{"formula": "hydroxylated α-cristobalite SiO2(101) with 4.9 single silanols per nm²", "case": "reaction O-AlMe(OiPr)* + O3 → O-Al(OiPr)(CH2-OOOH)* (oxidant's insertion; following O-H* + AlMe2(OiPr) → O-AlMe(OiPr)* + CH4; the grafted Al is bonded to one O and one OH of the surface), A = 1.63 nm² per surface cell", "xc": "transition-state theory on rev-vdW-DF2//r²SCAN+rVV10", "remark": "not checked against measurements; one determinant describes ozone poorly", "log10 of the rate of crossing the barrier in s⁻¹ (from the gas at 1 Torr, per free site, 100 °C)": -3.1, "log10 of the rate of crossing the barrier in s⁻¹ (from the gas at 1 Torr, per free site, 200 °C)": -2.1, "log10 of the rate of crossing the barrier in s⁻¹ (from the gas at 1 Torr, per free site, 300 °C)": -1.4, "log10 of the rate of crossing the barrier in s⁻¹ (from the gas at 1 Torr, per free site, 400 °C)": -0.8, "log10 of the rate constant of crossing the barrier in s⁻¹ (from the adsorbed state, 100 °C)": 3.1, "log10 of the rate constant of crossing the barrier in s⁻¹ (from the adsorbed state, 200 °C)": 5.0}
{"formula": "amorphous InGaZnO4 with a low mass density of 4.75 g cm⁻³", "case": "O atom (bonded to 1 In and 2 Ga; 3.09 Å from the defect) at an O vacancy holding one H (charge -1; as H on metal; the missing O was bonded to 1 Ga and 3 Zn; nearest metals Ga at 1.7 Å, Zn at 1.8 Å, Zn at 2.1 Å, Ga at 3.7 Å and In at 3.7 Å)", "xc": "HSE06 on r²SCAN geometries", "remark": "such values missed their lab check; a learned potential made the glass; it may ionize in a larger cell; metals trap two of the electrons, and in HSE06 such forms are almost never as stable as charge +1", "quadrupole coupling C_Q of ¹⁷O [MHz]": 4.75}
{"formula": "rupture of the silicon–silicon bond in a Si(SiH3)2(OH)-SiH3 cluster representing silicon by HO2⁻ in aqueous medium without loss of the oxygen–oxygen bond", "case": "3 additional explicit water molecules, 1 M etchant, associative mechanism", "xc": "ωB97M-V/SMD//B3LYP-D4", "remark": "this method missed its lab check", "Gibbs energy barrier at 25 °C (largest rise from the reactants or any minimum reached first) [kJ/mol]": 45.3, "log10 of the Eyring rate per bond in s⁻¹ (25 °C, 1 mol/L of etchant)": 4.9, "log10 of the second-order Eyring rate constant per bond in L mol⁻¹ s⁻¹ (25 °C, dilute limit)": 7.4}
{"formula": "reaction Mo(CO)6* → Mo(CO)5* + CO* on Si-terminated tetragonal MoSi2(112) precovered with 2.4 Cl per nm²", "case": "in-plane cell area 1.65 nm²", "xc": "optB88-vdW//rev-vdW-DF2", "remark": "this method puts whole depositions too far uphill", "reaction energy (each species adsorbed separately) [eV]": -0.58}